DFT results

- BaSrSnO₄ (Cmcm): GGA-PBEsol electron effective mass 0.36 m0
- Mg₂ZrTi, thin (110)-oriented layer, thickness t ≈ 8 Å: HSE06 hybrid DFT WF 3.50 eV
- EuCoGe₃ (I4mm), (100)-oriented surface, slab thickness = 8.5 Å: GGA-PBEsol surface energy per unit area 1.19 J/m²
- TaPd₁₁Sn₄ (Amm2), near pair: r2SCAN meta-GGA shortest Ta···Ta pair distance d_min 2.831 Å